Calculations on In1 Mg1 Pt2 (I4/mmm, tetragonal) ((001) biaxial strain, ε = -1.5%) with LDA yield a density of states within about 0.2 eV of the Fermi energy of 0.209 states/eV per atom, a mean carrier speed at the Fermi energy of 11.46 10⁵ m/s, a strain energy per atom of 5.440 meV per atom and a mean in-plane stress σ∥ (positive = tensile) of -3.912 GPa. Calculations on As1 Rb3 Se4 (I-43m, cubic) with BEEF-vdW yield a conduction-band effective mass of 0.94 mₑ. Calculations on Ge1 Hf1 Mo1 (Pnma, orthorhombic) ((010) biaxial strain, ε = -0.5%) with PBEsol yield a density of states within about 0.4 eV of the Fermi energy of 0.456 states/eV per atom, a strain energy per atom of 0.661 meV per atom and a mean in-plane stress σ∥ (positive = tensile) of -1.302 GPa. Calculations on Ag1 Cl6 Cs2 Rh1 (P-3m1, trigonal) ((10-10) biaxial strain, ε = +1%) with DD-RSH-CAM+SOC yield a computed lowest direct bandgap of 5.284 eV.